## Na₂H₂ClF₃ in Pm, monoclinic, (001) plane strained biaxially by +3%
r2SCAN+rVV10 results
calculated smallest direct gap: 5.380 eV

## AgAuN₄Te₂ in P-1, triclinic, [010] axis strained by +1.5%, remaining dimensions unchanged
HSE06+D3 results
remark: doubtful: a control may not isolate what it is meant to, or may not be quite as described
calculated smallest direct gap: 1.146 eV

## NaLuSe₂ in R-3m, rhombohedral
HSE results
calculated smallest direct gap: 3.936 eV

## Mg2SeTe in P4/mmm
HSE results
calculated smallest direct gap: 1.653 eV